| Compound | Symmetry | Case | Theory | Remark | Result |
|---|---|---|---|---|---|
| Cu2HgSiSe4 | Pmn21 | Fe substituting for Cu, 1 in 8 | r2SCAN+rVV10 | - | net spin magnetization integrated over the cell 3.074 μ_B; largest single-site spin moment (m_max) 2.887 μ_B |
| TiAsS4 | P2/m | - | rev-vdW-DF2 | - | formation energy from the elements -0.8 eV atom⁻¹ |
| Au1 In4 Ir1 Sr2 | Amm2 | - | BEEF-vdW | - | DOS within ~0.2 eV of E_F 0.512 states/eV per atom |
| YHfP2 | - | (11-20) film, about 8 Å thick (on the ordered crystal's own axes), with Lu for the outermost Y | DFT-HSE06 | - | computed electronic band gap 0.0 eV |
| SrPdZnGa | R3m | Hf substituting for Sr, 1 in 8 | vdW-DF-cx | - | DOS within ~0.4 eV of E_F 0.494 states/eV per atom |
| (11-20) Cl6 Cs1 Re1 surface | R-3 | film 14.0 angstroms in thickness | DFT-r2SCAN | - | workfunction 6.4 eV |
| (100) Ge1 Sn1 Te2 surface | Fdd2 | film 6.5 angstroms in thickness | DFT (LDA) | - | computed electronic band gap 0.0 eV |
| L1₂-ordered Pt3Ag | - | point defect Zr_Ag, substituted fraction x = 1/8 | DFT-PBEsol | - | DOS within ~0.4 eV of E_F 0.847 states/eV per atom |
| Mn2 Pd7 Sn3 | I4/mmm | - | DFT-HSE06 | - | DOS within ~0.4 eV of E_F 0.308 states/eV per atom; spin polarization P close to the Fermi level -0.86 %; largest single-site spin moment (m_max) 4.478 μ_B |
| SrCa4Au2 | - | (001) film, about 8 Å thick (on the ordered crystal's own axes) | AM05 | - | DOS within ~0.2 eV of E_F 0.562 states/eV per atom |
| Al1 As5 Ga3 In3 P2 | Cm | - | DFT-PBEsol | - | formation energy from the elements -0.3 eV atom⁻¹ |
| MgPb4Se5 | C2/m | (100) surface, 18.3 Å film | DFT (LDA) | doubtful: it includes the strain energy of another functional's geometry | surface energy σ 0.5 J m-2 |